{"formula": "titanium disilicide", "sg": "Fddd", "case": "O atoms dispersed at random in the lattice interstices, 2.9 per 100 lattice sites, atoms at rest, averaged over directions", "xc": "LDA + Kubo-Greenwood on PBEsol geometries", "remark": "not checked against measurements; the interstitials may not be on their most stable site; another site could change it twofold or more", "residual resistivity [μΩ cm]": 57.3, "residual resistivity per defect concentration [μΩ cm per % of sites]": 20}
{"formula": "MoSi2", "sg": "I4/mmm", "case": "randomly placed Mo vacancies, 5.8 per 100 lattice sites, or 17% of the Mo sites, atoms at rest, averaged over directions", "xc": "LDA + Kubo-Greenwood on PBEsol geometries", "remark": "not checked against measurements; the cells have too few levels near the Fermi level for a sure extrapolation; the true value may be far higher, owing to localization; it may even be an insulator; the host has few or slow carriers, so it may be off severalfold", "residual resistivity [μΩ cm]": 1240, "residual resistivity per defect concentration [μΩ cm per % of sites]": 210}
{"formula": "hafnium mononitride", "sg": "Fm-3m", "case": "randomly distributed Si_Hf substitutional defects, 12.0 per 100 lattice sites, or 24% of the Hf sites, atoms at rest, averaged over directions", "xc": "PBEsol + Kubo-Greenwood", "remark": "not checked against measurements; the lattice partly rebuilt itself on relaxing; not fully relaxed", "residual resistivity [μΩ cm]": 168, "residual resistivity per defect concentration [μΩ cm per % of sites]": 14}
{"formula": "ruthenium metal", "sg": "P63/mmc", "case": "C atoms dispersed at random in the lattice interstices, 12.0 per 100 lattice sites, atoms at rest, averaged over directions", "xc": "LDA + Kubo-Greenwood on PBEsol geometries", "remark": "not checked against measurements", "residual resistivity [μΩ cm]": 40.2, "residual resistivity per defect concentration [μΩ cm per % of sites]": 3.4}
{"formula": "niobium disilicide", "sg": "P6222", "case": "randomly distributed Si_Nb substitutional defects, 12.2 per 100 lattice sites, or 37% of the Nb sites, atoms at rest, averaged over directions", "xc": "LDA + Kubo-Greenwood on PBEsol geometries", "remark": "not checked against measurements; the lattice partly rebuilt itself on relaxing", "residual resistivity [μΩ cm]": 181, "residual resistivity per defect concentration [μΩ cm per % of sites]": 15}
{"formula": "Ta2N", "sg": "P-3m1", "case": "randomly placed Cl atoms on N sites, 3.0 per 100 lattice sites, or 9% of the N sites, atoms at rest, averaged over directions", "xc": "LDA + Kubo-Greenwood on PBEsol geometries", "remark": "not checked against measurements; many defects may have changed form on relaxing", "residual resistivity [μΩ cm]": 57.0, "residual resistivity per defect concentration [μΩ cm per % of sites]": 19}
{"formula": "VSi2", "sg": "P6222", "case": "antisite disorder, long-range order parameter 0.76, where 1 is ordered and 0 random, atoms at rest, averaged over directions", "xc": "LDA + Kubo-Greenwood on PBEsol geometries", "remark": "not checked against measurements; the host has few or slow carriers, so it may be off severalfold", "residual resistivity [μΩ cm]": 206}
{"formula": "Al2 Lu1", "sg": "Fd-3m", "case": "randomly located lutetium vacancy defects (V_Lu), 5.9 per 100 lattice sites, or 18% of the Lu sites, atoms at rest, averaged over directions", "xc": "PBEsol + Kubo-Greenwood", "remark": "not checked against measurements", "residual resistivity [μΩ cm]": 88.7, "residual resistivity per defect concentration [μΩ cm per % of sites]": 15}
{"formula": "copper dialuminide", "sg": "I4/mcm", "case": "randomly distributed Al_Cu substitutional defects, 2.9 per 100 lattice sites, or 9% of the Cu sites, atoms at rest, averaged over directions", "xc": "PBEsol + Kubo-Greenwood", "remark": "not checked against measurements; the extrapolation to zero broadening is over 20% unsure; may be somewhat high, as the method gives the perfect crystal a resistivity too", "residual resistivity [μΩ cm]": 3.0, "residual resistivity per defect concentration [μΩ cm per % of sites]": 1.1}
{"formula": "Al4Ca", "sg": "I4/mmm", "case": "antisite disorder, long-range order parameter 0.00, where 1 is ordered and 0 random, atoms at rest, averaged over directions", "xc": "PBEsol + Kubo-Greenwood", "remark": "not checked against measurements; the lattice partly rebuilt itself on relaxing; a cell changed shape, which a film might not allow", "residual resistivity [μΩ cm]": 82.7}
{"formula": "ruthenium monoaluminide", "sg": "Pm-3m", "case": "randomly distributed S_Al substitutional defects, 11.8 per 100 lattice sites, or 24% of the Al sites, atoms at rest, averaged over directions", "xc": "r2SCAN + Kubo-Greenwood on PBEsol geometries", "remark": "not checked against measurements", "residual resistivity [μΩ cm]": 49.9, "residual resistivity per defect concentration [μΩ cm per % of sites]": 4.2}
{"formula": "tantalum metal", "sg": "Im-3m", "case": "O atoms dispersed at random in the lattice interstices, 12.0 per 100 lattice sites, atoms at rest, averaged over directions", "xc": "PBEsol + Kubo-Greenwood", "remark": "not checked against measurements", "residual resistivity [μΩ cm]": 64.4, "residual resistivity per defect concentration [μΩ cm per % of sites]": 5.4}